First-principles data

At the harmonic transition-state theory on rev-vdW-DF2 level, the reaction CH3OH* → CH3O* + H* on Al-terminated D023-ZrAl3(110) (remark: this method missed its lab check on barriers) shows a log₁₀ of the forward rate constant k_f (s⁻¹) at 200 °C of 10.0, a log₁₀ of the forward rate constant k_f (s⁻¹) at 300 °C of 10.5, a log₁₀ of the forward rate constant k_f (s⁻¹) at 400 °C of 10.9, a log10 k_b (s⁻¹ per site, unit coverages) at 300 °C of -1.6 and a log10 of the fraction of gas-phase collisions with the surface that lead to reaction at 300 °C of -0.1.
According to r²SCAN ΔSCF on r²SCAN+rVV10 geometries, a Xe atom (no bond to the surface) of reacted XeF2 (split into Xe (with no bond to the surface), F (on Ge and Si) and F (on Si)) on Cl/Si0.5Ge0.5(100)-(2×1) with two Cl per dimer, one on each atom (coverage 0.82 × 10¹⁴ cm⁻²) (remark: not checked against measurements; one random arrangement of the alloy; other products may be lower) has a ΔBE(Xe 3d5/2) vs. gas-phase XeF2 (reference Xe bonded to 2 F) of -4.24 eV, an initial-state Xe 3d5/2 chemical shift referenced to Xe bonded to 2 F atoms in the free XeF2 molecule of -3.23 eV and a final-state contribution to the Xe 3d5/2 core-level shift relative to Xe bonded to 2 F in gas-phase XeF2 of -1.01 eV.
At the r2SCAN level, diffusion of the Si self-interstitial along the coincidence interface of tetragonal WSi2(110) with Ta-terminated WC-type TaN(0001) (matched at 4:9 surface cells, rotated by 0.2°, TaN strained by 3.1% and 2.3%) (remark: this method missed its lab check; an idealized interface) shows a defect segregation energy, E_seg, from the WSi2 bulk to the boundary (negative for attraction) of -2.77 eV.
At the HSE06 level, the carbon–vacancy complex (C_B–V_B) in zinc-blende boron nitride (charge +1, spin 3/2, about Cs symmetry, nucleus: N with 3 B at 1.52 to 1.53 Å, 2.81 Å from the atom with the most spin, mean of 2 alike) shows an a_iso(¹⁴N) of 16.7 MHz, a dipolar hyperfine coupling T of ¹⁴N (A∥ = A_iso + 2T) of 11.6 MHz, a ¹⁴N quadrupole coupling constant e²qQ/h of 2.63 MHz, an asymmetry parameter η of 0.03, a Voronoi spin population of the atom of 0.659 electrons and a l = 0 projected spin population in the atom's PAW sphere of 0.026 electrons.
According to r2SCAN, a Zn atom (bonded to 4 O; 3.62 Å from the defect) at interstitial H (charge -1; as a hydroxyl; nearest metals In at 2.5 Å, In at 2.7 Å, In at 2.8 Å, In at 2.8 Å and In at 3.1 Å) in amorphous InZnO_x (In/Zn = 1/1) (remark: not checked against measurements; a learned potential made the glass; it may ionize in a larger cell; metals trap two of the electrons, and in HSE06 such forms are almost never as stable as charge +1; without the cell's charged background, about 0.2 eV higher per unit of positive charge; with the core hole its sign may differ) has an initial-state chemical shift of the Zn 1s binding energy from its mean in the defect-free film of 0.18 eV and a defect-induced initial-state shift in the Zn 1s binding energy of the same atom of -0.03 eV.
At the HSE06 ΔSCF level, a Si atom (bonded to 1 H at 1.60 Å and 3 Si at 2.33 to 2.35 Å; bonded to the added H; 7.0 Å into the Si from the Si/SiO2 interface at the channel's lower face) at interstitial H (charge +1; 7.8 Å into the Si from the Si/SiO2 interface at the channel's lower face) in a stack of Hf0.5Zr0.5O2/SiO2 gate stack on Si(001) (remark: atoms' shifts narrowly missed their lab check; one small model of the interface; the frozen core made Si's shifts 12% too large in test molecules) shows a Si 2p CLS vs. the average BE inside defect-free Si of 1.08 eV.
According to HSE06, Al on Si's site next to B on Si's site in β-Si3N4 in P63/m (charge -1, spin 1/2, about Cs symmetry, nucleus: B with 4 N at 1.59 to 1.63 Å, part of the defect, 1.63 Å from the atom with the most spin) has a boron-11 quadrupole coupling constant (QCC) of 0.36 MHz, an asymmetry parameter η of 0.60, a Voronoi spin population of the atom of -0.011 electrons, a l = 0 projected spin population in the atom's PAW sphere of -0.004 electrons and an integrated p spin density inside the atomic PAW sphere of -0.014 electrons.
At the PBEsol level, the band of the Al-N stretch of NH2 bonded to Al (mixed with the motion of the slab's own bonds; the lower in wavenumber of 2 such; 5 modes per cell) at the reacting site before the step N-H* + HfCl4 → N-HfCl3* + HCl on AlN(10-10) surface with each top-layer Al capped by one NH2 and each top-layer N by one H (cell covering 0.9 square nanometres) shows an ω_harm (intensity-weighted mean) of 692 cm-1.